Simulation summary

crystal; symmetry; case; theory; remark; spin-up minus spin-down electron count in the atom's Voronoi cell [electrons]
monoclinic HfO2; P21/c; Ba on Hf's site next to Ba on Hf's site, charge -1, spin 1/2, about C1 symmetry, nucleus: Hf with 7 O at 2.01 to 2.28 Å, 2.01 Å from the atom with the most spin; PBEsol on HSE06 geometries; this charge is never the stable one; -0.013